{"compound": "monoclinic Co2CuLiO4", "space_group": "#12", "method": "DFT-PBEsol", "E_f [eV/atom]": -1.16}